Relaxed structures from a DFT study of interstitial Ru in Ga7AlAs8 (F-43m)

They can include metastable forms and reference structures, such as a clean host or a free molecule. Learned potentials proposed many of the starting structures, and made any amorphous part.

A periodic cell (Al4As32Ga28Ru, charge +4), relaxed in DD-RSH-CAM with forces of up to 0.12 eV/Å left:
65
Lattice="0 11.3396 0 -11.3396 0 0 0 0 11.3396" pbc="T T T"
Al -5.662 0.007 0.009
As -4.234 4.29 1.275
As -7.108 1.418 1.384
As -9.964 4.224 1.365
As -1.417 7.113 1.358
As -4.22 9.96 1.369
As -1.365 1.362 1.468
As -9.909 9.909 1.463
As -6.695 6.668 1.808
Ga -8.488 0.015 2.838
Ga -5.664 2.675 2.841
Ga -11.297 2.818 2.842
Ga -8.698 5.677 2.818
Ga -0.035 8.5 2.828
Ga -5.647 8.66 2.817
Ga -2.846 11.33 2.84
Ga -2.639 5.675 2.852
Ru -5.253 5.231 3.199
As -7.227 4.323 4.244
As -4.274 7.166 4.238
As -1.418 9.924 4.244
As -9.907 1.397 4.259
As -4.236 1.391 4.292
As -1.382 4.203 4.275
As -9.97 7.131 4.262
As -7.11 9.941 4.254
Ga -8.509 8.512 5.649
Ga -2.817 2.814 5.684
Ga -11.297 5.64 5.657
Al -11.326 11.32 5.673
Ga -5.66 11.301 5.663
Ga -8.491 2.692 5.761
Al -5.655 5.63 5.775
Ga -2.684 8.531 5.786
As -7.092 7.098 7.047
As -7.024 1.352 7.129
As -1.387 1.404 7.072
As -9.88 4.228 7.053
As -4.235 4.209 7.096
As -1.361 7.008 7.121
As -9.911 9.913 7.081
As -4.243 9.903 7.077
Ga -11.306 2.814 8.483
Ga -5.647 2.816 8.514
Ga -2.841 5.641 8.499
Ga -8.475 5.651 8.452
Ga -11.31 8.502 8.5
Ga -5.654 8.484 8.46
Ga -8.509 11.321 8.508
Ga -2.787 11.337 8.495
As -9.908 1.407 9.919
As -4.253 1.392 9.931
As -7.105 4.225 9.874
As -1.4 4.241 9.894
As -9.916 7.004 9.908
As -4.21 7.128 9.861
As -7.024 9.915 9.907
As -1.39 9.915 9.908
Ga -5.654 5.686 11.141
Ga -8.697 8.691 11.116
Ga -2.68 2.698 11.278
Ga -8.506 2.846 11.314
Al -0.028 5.645 11.331
Ga -2.834 8.529 11.303
Ga -11.31 11.323 11.321

A periodic cell (Al4As32Ga28Ru, charge +3, net moment 1 μB), relaxed in DD-RSH-CAM:
65
Lattice="0 11.3396 0 -11.3396 0 0 0 0 11.3396" pbc="T T T"
Ga -8.479 2.824 0.001
Al -0.011 5.656 0.008
Ga -2.843 8.522 0
Al -5.703 11.304 0.044
As -7.12 1.382 1.424
As -9.881 4.282 1.385
As -7.082 7.081 1.429
As -1.385 7.124 1.387
As -9.928 9.923 1.428
As -4.282 9.885 1.421
As -1.471 1.285 1.473
As -4.387 4.197 1.47
Ru -2.281 3.391 2.284
Ga -11.13 2.826 2.834
Ga -8.479 5.663 2.844
Ga -2.843 5.874 2.83
Ga -5.695 8.5 2.847
Ga 0 8.522 2.845
Ga -8.508 11.31 2.846
Ga -5.777 2.767 2.901
Ga -2.899 11.226 2.901
As -9.889 7.111 4.218
As -9.93 1.352 4.31
As -4.25 1.415 4.255
As -7.122 4.241 4.288
As -4.31 7.077 4.311
As -7.092 9.913 4.265
As -1.421 9.883 4.285
As -1.473 4.193 4.391
Ga -8.508 2.817 5.695
Al -5.704 5.623 5.703
Ga -11.254 5.752 5.681
Ga -8.499 8.507 5.689
Ga -2.846 8.499 5.696
Ga -5.677 11.329 5.678
Al -0.043 11.301 5.705
Ga -2.898 2.767 5.786
As -7.089 1.403 7.094
As -1.422 1.379 7.122
As -9.923 4.24 7.083
As -4.29 4.243 7.121
As -7.092 7.074 7.091
As -1.428 7.081 7.083
As -9.93 9.914 7.093
As -4.265 9.914 7.093
Ga -5.693 2.82 8.513
Ga 0 2.824 8.478
Ga -8.513 5.686 8.514
Ga -2.844 5.663 8.478
Ga -11.325 8.497 8.513
Ga -5.689 8.509 8.498
Ga -8.496 11.318 8.497
Ga -2.844 11.309 8.511
As -4.308 1.352 9.929
As -9.89 1.45 9.89
As -7.084 4.24 9.924
As -1.385 4.28 9.878
As -9.941 7.071 9.944
As -4.218 7.112 9.887
As -7.091 9.916 9.93
As -1.428 9.922 9.93
Ga -2.835 2.827 11.134
Ga -5.68 5.754 11.253
Ga -8.509 8.499 11.327
Ga -11.253 11.329 11.254
